Calculated properties

MgSiPAs (I2_12_12_1) by r2SCAN meta-GGA => electron effective mass 0.35 m_e
AgLuFr2I6 (Fm-3m) by OFR2 => electron effective mass 0.24 m_e
Cd4Mg3Se2Te5 (R3m) by HSE06 hybrid DFT => electron effective mass 0.16 m_e
AgScSr2O4 (P4/mmm) by TASK => electron effective mass 1.28 m_e